Computed values

[HSE06 ΔSCF] amorphous HfO2 on amorphous InGa3Zn2O8, O atom (bonded to 1 H at 1.00 Å, 1 Ga at 1.87 Å and 1 In at 2.13 Å; bonded to the added H; 2.5 Å into the amorphous InGa3Zn2O8 from the interface) at a Ga vacancy with added H (charge -2; 3.0 Å into the amorphous InGa3Zn2O8 from the interface) in a stack (remark: atoms' shifts narrowly missed their lab check; one small model of the interface; includes a wider rearrangement of the stack; an unsure alignment): O 1s binding energy shift relative to the average inside the defect-free amorphous InGa3Zn2O8 = 0.78 eV
[PBEsol ΔSCF on HSE06 geometries] SiO2 on Si(001) (model 2), O atom (bonded to 2 Si at 1.61 Å with an angle of 128°; 2.3 Å from the defect's centre; 0.1 Å into the amorphous SiO2 from the interface) at a regular Si-Si bond with added Cl (charge 0; spin moment 1 μB; 1.0 Å into the Si from the interface) in a stack (remark: atoms' shifts narrowly missed their lab check; one small model of the interface; the mean of any spin-split line; the named bond stays whole, and another breaks): O 1s binding energy shift relative to the average inside the defect-free amorphous SiO2 = -0.69 eV
[HSE06 ΔSCF on r2SCAN geometries] In-Ga-O in the amorphous phase (In:Ga at. ratio 1:2), O atom (neighbours Ga at 1.84 Å (which has 4 O), Ga at 1.84 Å (4 O), Ga at 1.89 Å (5 O)), quenched structure 3, no defects (remark: not checked against measurements; a learned potential made the glass): O 1s core-level shift (CLS) from the mean O binding energy in the pristine film = 1.14 eV
[HSE06 ΔSCF on r2SCAN geometries] In-Ga-O in the amorphous phase (In:Ga at. ratio 1:5), O atom (neighbours Ga at 1.88 Å (which has 4 O), Ga at 1.92 Å (4 O), In at 2.25 Å (5 O); H at 2.25 Å; 2.25 Å from the defect) at interstitial H (charge -1; as H on metal; nearest metals Ga at 1.7 Å, In at 1.8 Å, Ga at 2.3 Å, In at 2.8 Å and Ga at 3.6 Å) (remark: not checked against measurements; a learned potential made the glass; usually not the lowest form at this charge; without the cell's charged background, about 0.2 eV higher per unit of positive charge): O 1s core-level shift (CLS) from the mean O binding energy in the pristine film = -0.40 eV
[LAK ΔSCF on r2SCAN geometries] amorphous In-Zn oxide (In:Zn = 2:1), O atom (of a hydroxyl; neighbours In at 2.18 Å (which has 5 O), In at 2.22 Å (4 O), In at 2.59 Å (6 O); H at 0.991 Å; 0.99 Å from the defect) at an O vacancy holding two H (charge +2; as one H on metal and a hydroxyl; the missing O was bonded to 4 In; nearest metals In at 1.9 Å, In at 2.4 Å, In at 2.5 Å, In at 2.9 Å and Zn at 3.5 Å) (remark: a learned potential made the glass; without the cell's charged background, about 0.2 eV higher per unit of positive charge): O 1s core-level shift (CLS) from the mean O binding energy in the pristine film = 1.59 eV
[LAK ΔSCF on r2SCAN geometries] Ga-Zn-O in the amorphous phase (Ga:Zn at. ratio 2:1), O atom (of a hydroxyl; neighbours Ga at 1.91 Å (which has 3 O), Zn at 1.98 Å (4 O); H at 0.966 Å; 0.97 Å from the defect) at interstitial H (charge -1; as a hydroxyl; nearest metals Zn at 2.3 Å, Ga at 2.5 Å, Ga at 3.1 Å, Zn at 3.4 Å and Ga at 3.4 Å) (remark: a learned potential made the glass; metals trap two of the electrons; without the cell's charged background, about 0.2 eV higher per unit of positive charge): O 1s core-level shift (CLS) from the mean O binding energy in the pristine film = 0.43 eV
[r2SCAN ΔSCF on r2SCAN+rVV10 geometries] hydroxylated anatase TiO2(001) at a terminal OH coverage of 4.7 nm⁻², O atom (in C3H8O2Ti; bonded to C and Ti) of the adsorbed product of the step (O)2Ti(OiPr)2* + H2O → (O)2Ti(OH)(OiPr)* + iPrOH (earlier: Ti(OiPr)4 binds at O-H and loses OiPr as iPrOH, then the grafted group loses OiPr as iPrOH to another O-H), areal coverage of 0.78 per square nanometer (remark: not checked against measurements; the real surface's full reconstruction is left out; the product may have lower forms): core-level O 1s binding-energy shift relative to O bonded to C and Ti in gaseous Ti(OiPr)4 = 0.16 eV, initial-state part of the O 1s shift (relative to O bonded to C and Ti in gaseous Ti(OiPr)4) = 1.20 eV, final-state (screening) part of the O 1s shift (relative to O bonded to C and Ti in gaseous Ti(OiPr)4) = -1.04 eV
[r2SCAN ΔSCF] a-InGaZnO (In:Ga:Zn = 1:3:2), O atom (of those within 4 Å) whose 1s level changes most at an O vacancy (charge +2) (remark: not checked against measurements; a learned potential made the glass; without the cell's charged background, about 0.2 eV higher per unit of positive charge; some sites include a lasting rearrangement of the glass): O 1s core-level shift (CLS) averaged over 33 sites and referenced to the mean O binding energy in the defect-free film = 0.34 eV, lowest O 1s core-level shift among 33 sites, relative to the mean O 1s binding energy of the defect-free film = -0.66 eV, O 1s core-level binding energy shift relative to the O average in the defect-free film (maximum over 33 sites) = 0.96 eV, chemical shift of the O 1s binding energy with respect to its average in the defect-free film, averaged over the 5 O atoms bound to 1 In and 2 Ga = 0.46 eV
[r2SCAN ΔSCF] h-BN in P63/mmc, hexagonal, H(i)-O(N) associate, at the measured lattice, charge 0, atom: O with 3 B at 1.43 to 1.72 Å, part of the defect (remark: such values missed their lab check): O 1s binding energy minus that of oxygen substituting for nitrogen in charge state +1 = -2.51 eV, initial-state term of ΔEB(O 1s) (reference: O on the N site, defect charge +1) = -2.43 eV, final-state component of the O 1s CLS (vs. O_N with q = +1) = -0.08 eV
[HSE06 ΔSCF] amorphous InGaZnO4 with an amorphous Al2O3 overlayer, O atom (bonded to 1 Al at 1.80 Å, 1 Ga at 1.83 Å and 1 In at 2.14 Å; 2.6 Å from the defect's centre; 0.4 Å into the amorphous Al2O3 from the interface) at an O vacancy with added F (charge +1; 2.3 Å into the amorphous Al2O3 from the interface) in a stack (remark: atoms' shifts narrowly missed their lab check; one small model of the interface): O 1s binding energy shift relative to the average inside the defect-free amorphous Al2O3 = 0.32 eV
[RPBE ΔSCF on r2SCAN+rVV10 geometries] Pt(111) (clean surface), O atom (in OH; bonded to H, and to Pt of the surface; accepting an H bond from O) of reacted H2O2 (split into 2 × OH (on Pt)), areal coverage of 0.94 per square nanometer (remark: not checked against measurements; other products may be lower): vacuum-referenced O 1s binding-energy shift ΔEb (adsorbate-free work function φ added) from O attached to H and O in gaseous H2O2 = -5.35 eV
[HSE06 ΔSCF] cation-terminated In0.5Ga0.5As(001) capped with Al2O3, O atom (bonded to 2 Al at 1.71 to 2.11 Å and 1 Ga at 1.88 Å; 1.4 Å from the defect's centre; 0.8 Å into the amorphous Al2O3 from the interface) at an O vacancy (charge 0; at the interface) in a stack (remark: atoms' shifts narrowly missed their lab check; one small model of the interface; the alloy is an ordered stand-in; includes a wider rearrangement of the stack; its carriers may lie in a trap of the stack's own; atoms move off their sites): O 1s BE shift vs. the same atom without the defect = 0.11 eV
[r2SCAN ΔSCF on HSE06 geometries] amorphous InGaZn4O7 with an amorphous Al2O3 overlayer, O atom (bonded to 1 H at 0.99 Å and 2 Al at 1.78 to 1.85 Å; bonded to the added H; 2.4 Å into the amorphous Al2O3 from the interface) at an O vacancy with added H (charge +3; 2.6 Å into the amorphous Al2O3 from the interface) in a stack (remark: atoms' shifts narrowly missed their lab check; one small model of the interface; includes a wider rearrangement of the stack; atoms move off their sites; the passivant doesn't stay bonded at the defect): O 1s binding energy shift relative to the average inside the defect-free amorphous Al2O3 = 2.27 eV
[r2SCAN ΔSCF on HSE06 geometries] HfO2/SiO2 on Si(001), O atom (bonded to 3 Hf at 2.02 to 2.35 Å; 1.8 Å from the defect's centre; 4.9 Å into the amorphous HfO2 from the SiO2/HfO2 interface nearest the channel's lower face) at an O vacancy (charge +2; 4.5 Å into the amorphous HfO2 from the SiO2/HfO2 interface nearest the channel's upper face) in a stack (remark: atoms' shifts narrowly missed their lab check; one small model of the interface; includes a wider rearrangement of the stack; a final state kept from drawing electrons into an empty level; without the defect, a final state kept from drawing electrons into an empty level): O 1s BE shift vs. the same atom without the defect = 0.19 eV
[r2SCAN ΔSCF] Ga-Zn-O in the amorphous phase (Ga:Zn at. ratio 5:1), O atom (of a hydroxyl; neighbours Ga at 2.01 Å (which has 4 O), Ga at 2.01 Å (3 O); H at 0.970 Å; 0.97 Å from the defect) at interstitial H (charge -1; as a hydroxyl; nearest metals Ga at 2.4 Å, Ga at 2.5 Å, Ga at 2.6 Å, Ga at 3.1 Å and Ga at 3.2 Å) (remark: a learned potential made the glass; metals trap two of the electrons; includes a lasting rearrangement of the glass; without the cell's charged background, about 0.2 eV higher per unit of positive charge): O 1s core-level shift (CLS) from the mean O binding energy in the pristine film = 1.38 eV
[r2SCAN ΔSCF on HSE06 geometries] amorphous InGaZn4O7 with an amorphous HfO2 overlayer, O atom (bonded to 3 Hf at 2.04 to 2.21 Å; 1.8 Å into the amorphous HfO2 from the interface) in a stack (remark: atoms' shifts narrowly missed their lab check; one small model of the interface): O 1s core-level shift with respect to the mean binding energy in the a-HfO2 interior = 0.08 eV